Computed values

HfZr2CN2 (Imm2, no. 44), Cl substituting for N (site 1 of 2), 25% Cl-doped | PBE | a-axis length: 3.345 Å | cell length b: 4.745 Å | unit-cell parameter c: 10.14 Å | average distance from the dopant site to its 6 nearest neighbors: 2.619 Å | ΔV_atom/V_atom: 9.040 %
HfTaS2Se2 (Pm, no. 6), 2D form, layer number N = 1 | PBE+D3(BJ) | average distance from each atom to its closest neighbor: 2.532 Å | vertical distance between the top and bottom atoms: 3.156 Å | a-axis length: 3.517 Å | cell length b: 6.119 Å
beta-HfNBr (R-3m, no. 166), 2D form, layer number N = 1 | PBE+D3(BJ) | E_vac − E_VBM: 6.22 eV
CdS (I-4m2, no. 119), Mn substituting for Cd, biaxial ε∥ = +2% on (001), 25% Mn | r2SCANh | computed largest energy gap near the Fermi level: 1.685 eV | computed energy of the lowest unoccupied state relative to the highest occupied state: 1.685 eV | cell spin magnetic moment: 5 Bohr magnetons | largest single-site spin moment (m_max): 4.443 Bohr magnetons [measured: undoped CdS (P63mc): band gap 2.42 eV (bulk)]
CdI2-type SnSe2, Cl substituting for Se, 1 of 18 replaced | LDA (remark: doubtful: it includes the strain energy of another functional's geometry) | energy of substitution: -1.12 eV
CuAgBr2 (P-4m2, no. 115) | r2SCAN+D4 | Hill shear modulus: 2.41 GPa | E_VRH: 7.10 GPa | ν_VRH: 0.471 | aggregate compressional wave velocity VP: 2.877 km/s | isotropic aggregate VS: 0.672 km/s | Debye characteristic temperature from elastic data: 77.41 K
fluorite-type CoSi2 (Fm-3m, no. 225), (111) facet, slab thickness = 6.1 Å | PBE (remark: doubtful: it includes the strain energy of another functional's geometry) | surface energy σ: 1.38 J/m^2
In2Al2SbAs3 (R3m, no. 160), Ga substituting for Al (next to 1 As and 3 Sb), 1 of 8 replaced | PBE+D3 | computed largest energy gap near the Fermi level: 0.294 eV | computed energy of the lowest unoccupied state relative to the highest occupied state: 0.294 eV
Ga3Al3N3As2P (P31m, no. 157), Si substituting for Ga (3-fold site), 1 of 9 replaced | r2SCAN | DOS near EF (about ±0.4 eV): 0.105 states/eV per atom
La2Ni2In (P4/mbm, no. 127), (100) facet, slab thickness = 3.8 Å | PET-OMat-S (machine-learned potential) | surface energy σ: 0.89 J/m^2
WMoO6 (Pm), sheet, 1 layer | rev-vdW-DF2 | CBM effective mass: 0.50 mₑ
Bi4SSeTe4 (C2/m, no. 12) | PBE+D3(BJ) | average layer spacing d_avg: 9.871 Å
ScIn2GaO6 (R3, no. 146) | SevenNet-l3i5 (machine-learned potential) | atomic volume: 12.1 Å^3/atom
AlGa2Se2S, 2D form | PET-OMat-S (machine-learned potential) | E_mix (reference: Ga3Se2S and Al3Se2S sheets of the same type): 0.399 meV atom⁻¹
Hf2TiS6 (C2/m, no. 12), 2D form, N = 2 layers | rev-vdW-DF2 | E_vac − E_VBM: 6.34 eV
ordered Mg0.75Zn0.25O (P3m1, no. 156), Au substituting for Zn, 1 of 4 replaced | r2SCAN | computed largest energy gap near the Fermi level: 1.354 eV | computed energy of the lowest unoccupied state relative to the highest occupied state: 0.000 eV